First-principles data

HSE06 gives the (001) surface of monoclinic ordered Zr0.5Ti0.5Sb [P2_1] (slab thickness = 11.0 Å) a density of states within about 0.2 eV of the Fermi level of 0.386 states/eV per atom.
r²SCAN+SOC gives Y substituting for La in Ca3LaPd4 [P4/mmm] (1 in 4) (remark: doubtful: it includes the strain energy of another functional's geometry) a substitution energy of -0.26 eV.
rVV10 predicts that orthorhombic Al2BN3 [Amm2] has a volume of 11.7 Å³/atom.
HSEsol predicts that Au_Mg in orthorhombic Mg2Ag5Cu [Pbam] (1 in every 8 substituted) has a density of states within about 0.4 eV of the Fermi level of 0.230 states/eV per atom.
r²SCAN predicts that orthorhombic CoNi3Au2Cu2N2 [Fmmm] has a volume of 11.3 Å³/atom.
LDA predicts that Vac_Al× in tetragonal Ta2WAl [P4/mmm] (32 atoms per supercell, pure elements as reference) (remark: doubtful: it includes the strain energy of another functional's geometry) has a defect formation energy of 3.21 eV.
r²SCAN gives Vac_Cs× in orthorhombic Cs2Pt2NiSe4 [Fmmm] (36-atom supercell) a calculated widest gap near the Fermi level of 0.962 eV and a calculated gap between filled and empty levels of 0.000 eV.
sX-LDA predicts that a (100) film of BeCN2 (about 9 Å thick (on the ordered crystal's own axes), with Ge for the outermost C) has an electron affinity of 4.34 eV.
rVV10 gives an ultrathin sheet of monoclinic ordered WSe1.5Te0.5 [P2/m] (1-layer) an energy of formation of -0.23 eV/atom.
GGA-PBEsol predicts that the (11-20) surface of trigonal TlCdSbBr6 [P312] (slab thickness = 3.6 Å) has a surface energy of 0.16 J/m2.
r²SCAN predicts that Vac_Se× (site 6 of 6) in trigonal Cd5ZnSe6 [P3m1] (36-atom supercell) has a calculated widest gap near the Fermi level of 1.119 eV and a calculated gap between filled and empty levels of 1.119 eV.
GGA-PBEsol predicts that hexagonal Os2B3 [P6_3/mmc] has a density of states within about 0.2 eV of the Fermi level of 0.158 states/eV per atom.
HSE06 gives the (100) surface of monoclinic Fe2Pd8Ag [C2/m] (slab thickness = 6.6 Å) a work function of 4.30 eV.
HSE06 predicts that Nb_V in cubic HfVF6 [Fm-3m] (1 in every 4 substituted) (remark: doubtful: a missing or small moment may come from starting with too little spin, or none) has a net spin moment of the cell of 6 μB.
HISS+SOC predicts that the (100) surface of InGa4Sb5 [I-4] (14.7 Å film) has an electron affinity of 3.94 eV.
GGA-PBEsol gives trigonal Mg2MnPd3 [P-3m1] (remark: not the ground state) a lattice constant a of 4.401 Å and a lattice constant c of 10.78 Å.
r²SCAN gives RhCo [P4/mmm] a volume of 12.7 Å³/atom.
GGA-PBEsol predicts that rhombohedral Ca4Pt2Pd [R-3m] has a volume of 23.2 Å³/atom.
PET-OMAD-S (machine-learned potential) predicts that Pd5S2 [C2/c] has a shear modulus (Hill average) of 31.96 GPa, a Young's modulus (Hill average) of 89.55 GPa, a Poisson's ratio (Hill average) of 0.401, a longitudinal speed of sound in a polycrystal of 4.474 km/s, a transverse speed of sound in a polycrystal of 1.821 km/s and an elastic Debye temperature of 250.7 K.
HSE06 gives the (11-20) surface of trigonal PbCdSnS3 [P3m1] (slab thickness = 8.1 Å) an ionization energy of 5.17 eV.
HSE06+D3 predicts that an ultrathin sheet of trigonal Zr2TiSe6 [P-31m] (2-layer) has a calculated smallest direct gap of 1.358 eV.
r²SCAN+rVV10 predicts that tetragonal MnRh2Sb [I4/mmm] (remark: doubtful: it includes the strain energy of another functional's geometry) has an energy of formation of -0.53 eV/atom.
HSE12 predicts that the (010) surface of orthorhombic Y7Pt2Se2 [Imm2] (slab thickness = 7.5 Å) has a work function of 3.55 eV.
HSE06 predicts that a (100) surface slab of NbNi8 (thickness ≈ 11 Å, indexed as {110} in the underlying cubic cell) has a calculated band gap of 0.00 eV.
r²SCAN gives monoclinic AgGaSe2O8 [C2/m] a mean distance from Se to its 4 nearest neighbours of 1.658 Å.
In the lab, bulk Np (β, P4/nmm) shows a band gap of 0 eV (metallic, no gap). r²SCAN+SOC predicts that the (100) surface of tetragonal Np [P4/nmm] (slab thickness = 9.1 Å) has a calculated band gap of 0.00 eV.
r²SCAN gives the (110) surface of tetragonal Mg2CdN2 [I4/mmm] (slab thickness = 6.6 Å) a calculated band gap of 0.80 eV.
r²SCAN+D3(BJ) predicts that H_i× in monoclinic In8Te2Se3S3 [Pm] (32-atom supercell) has a calculated widest gap near the Fermi level of 0.383 eV and a calculated gap between filled and empty levels of 0.000 eV.
LDA gives monoclinic CuSbS3 [C2/m] an energy of formation of -0.15 eV/atom.
HSEsol predicts that the (001) surface of tetragonal Hf4NbN4 [I4/m] (slab thickness = 6.8 Å) has a calculated band gap of 0.00 eV.
GGA-PBEsol predicts that monoclinic LuHOSe [P2_1/m] has a static permittivity of 14.0.
GGA-PBEsol gives Cl_Se in tetragonal MgAl2Se4 [I-42m] (1 in every 20 substituted) a substitution energy of 0.97 eV.